First-principles data

Al₃Ru in Pm3̄n was studied in TM, where its volume per atom equals 14.3 Å3/atom. Within HSE06, KFrBr₂ in R3̄m is found to have a volume per atom of 44.3 Å3/atom. Al₅In₂Sb₄As₃ in R3m (under 3 GPa) was studied in N12, where its volume per atom equals 26.2 Å3/atom. Within PBEsol, VLiSe₃ in Cm (remark: doubtful) is found to have a one-third of the trace of the high-frequency dielectric tensor of 9.600 and a static refractive index n(0) averaged over directions of 3.098.